{"formula": "orthorhombic ordered Hf1.5Ti1.5Au", "sg": "Pmmm", "case": "1/1 superlattice", "xc": "r²SCAN", "mean Ti–neighbor distance (12 nearest neighbors) [Å]": 3.003}
{"formula": "monoclinic Ti3Nb3Si2 (titanium niobium silicide)", "sg": "P21/m", "case": "2/2 superlattice", "xc": "r²SCAN", "mean Ti–neighbor distance (12 nearest neighbors) [Å]": 2.845, "mean Nb–neighbor distance (12 nearest neighbors) [Å]": 2.870}